DFT results

When tetragonal Cu2InU2 in P4/mbm is calculated with MACE-MPA-0 (machine-learned potential) (remark: not the ground state; without LO-TO splitting), the maximum zone-center phonon frequency (no LO-TO splitting) is 209 cm-1.

We ran r2SCAN on tetragonal BiGd4S4Sb in P4/mmm (remark: without LO-TO splitting) and found that its maximum zone-center phonon frequency (no LO-TO splitting) is 330 cm-1.

When orthorhombic Li3NpSe4 in Fmmm is calculated with SevenNet-l3i5 (machine-learned potential) (remark: without LO-TO splitting), the maximum zone-center phonon frequency (no LO-TO splitting) is 275 cm-1.

When tetragonal Co5Fe2Ni in I4/mmm is calculated with r2SCAN (remark: without LO-TO splitting), the maximum zone-center phonon frequency (no LO-TO splitting) is 314 cm-1.

When monoclinic AlIn2N6Sc3 in Pm is calculated with PBEsol (remark: without LO-TO splitting), the maximum zone-center phonon frequency (no LO-TO splitting) is 647 cm-1.

When monoclinic Hg2PbSeTe2 in Cm is calculated with PET-OMAD-S (machine-learned potential) (remark: without LO-TO splitting), the maximum zone-center phonon frequency (no LO-TO splitting) is 166 cm-1.

When monoclinic SSeTl4 in C2/m is calculated with rVV10 (remark: without LO-TO splitting), the maximum zone-center phonon frequency (no LO-TO splitting) is 168 cm-1.

When orthorhombic Si4TaTiW2 in Pmm2 is calculated with PET-OMAD-S (machine-learned potential) (remark: without LO-TO splitting), the maximum zone-center phonon frequency (no LO-TO splitting) is 430 cm-1.